Compound, Space group, Theory, Hill shear modulus [GPa], VRH-averaged elastic modulus E [GPa], Voigt-Reuss-Hill Poisson ratio ν_VRH, Polycrystalline longitudinal sound velocity [km s⁻¹], Transverse wave speed cT in a polycrystalline solid [km s⁻¹], ΘD (elastic) [K]
Rh1 Y1 Zn1, "Cmcm, no. 63", PET-OMAD-S (machine-learned potential), 39.31, 105.0, 0.336, 4.509, 2.242, 284.7